pyrite-type CdS2 (space group Pa-3) by WC -> theoretical widest gap in the density of states around EF 1.017 eV, theoretical E_LUMO − E_HOMO 1.017 eV
trigonal PdAgCuIn(11-20) surface (space group P3m1), film thickness 7.6 Å by PW91 (remark: doubtful: it includes the strain energy of another functional's geometry) -> surface formation energy 0.75 J/m2
GaAl5N6 (space group P3m1), neutral Al vacancy (site 4 of 5), 48-atom cell, from the pure elements by GGA-PBEsol -> formation energy E_f 9.36 eV
In8P6AsSb (space group Cm) by MACE-MPA-0 (machine-learned potential) -> heat of formation -0.20 eV atom⁻¹
BaCr2As2 (space group I4/mmm) by GGA-PBE (remark: not the ground state) -> net magnetization 0.91 μB/atom
delta3-MoN, neutral N-site vacancy (site 2 of 2), 32-site supercell, μ_N at the N-rich limit by GGA-PBEsol -> formation energy E_f 2.07 eV
hexagonal Cs6CuAgO2 (space group P-6m2) by r2SCAN meta-GGA -> volumetric mass density 4.132 g/cm3, nearest-neighbor distance averaged over all atoms 3.065 Å, lattice constant a 8.041 Å, c-axis length 7.182 Å, mean separation ⟨d⟩ between silver and its 12 closest neighbors 4.188 Å, mean separation ⟨d⟩ between copper and its 12 closest neighbors 4.188 Å
Co2Cu3 (space group Immm) by MACE-MPA-0 (machine-learned potential) -> heat of formation 0.09 eV atom⁻¹